First-principles data

According to rev-vdW-DF2 on r2SCAN+rVV10 geometries, the reaction Al-O + HCl → Al-Cl + H-O of one molecule with one Al-O bond in amorphous phase of Al2SiO5 (mean of representative bonds, n = 3) (remark: the same calculation in r2SCAN+rVV10 missed its lab check on reaction energies; a learned potential made the glass; the search is unsure in glasses with a metal; many such bonds gave no path; at some sites the attacked bond doesn't fully break) has a reaction energy (from the free gas and the empty glass, negative if favourable) of 1.55 eV.

At the TASK level, carbon on the oxygen site near the interface of a-SiO2 on a-InGaZnO4 (6.4 Å deep in a-InGaZnO4, measured from interface 2) (remark: one site in one model; one charge is only metastable; the glass itself may hold the carrier; includes a wider rearrangement of the stack; an unsure charge correction; the same calculation in HSE06 missed its lab check) shows a transition level above valence band of amorphous InGaZnO4 (+5/+4) of -0.26 eV and a transition level above valence band of amorphous InGaZnO4 (+4/+3) of 2.81 eV.

At the binary-encounter-Bethe (BEB) theory on G0W0 levels//ωB97X-D3(BJ) level, gaseous ZrBr4 (name: zirconium tetrabromide) (remark: not checked against measurements) shows a total electron-impact ionization cross section at 12 eV of 0.542 Å², a total electron-impact ionization cross section at 15 eV of 4.43 Å², a total electron-impact ionization cross section at 20 eV of 10.0 Å², a total electron-impact ionization cross section at 30 eV of 16.4 Å², a total electron-impact ionization cross section at 50 eV of 20.6 Å² and a total electron-impact ionization cross section at 70 eV of 20.8 Å².

According to r2SCAN+rVV10//rev-vdW-DF2, the Rh(C2H4)2(acetylacetonato) complex on Rh(211) pre-dosed with 4.5 Si per nm² (1.78 nm² cell, acac: acetylacetonate) (remark: the same calculation in rev-vdW-DF2 missed its lab check on clean surfaces; the slab's lower magnetic state isn't used) has an adsorption energy (negative if bound) of -3.77 eV.